{"formula": "silicon vacancy close to the interface between a SiO2 overlayer and 4H-SiC(1-100)", "case": "1.9 Å into the 4H-SiC from interface 1, at a site bonded to 4 C", "xc": "r²SCAN", "remark": "one site in one model; a metastable level in HSE06; the same calculation in HSE06 missed its lab check", "-1/-2 CTL referenced to the 4H-SiC VBM [eV]": 2.04}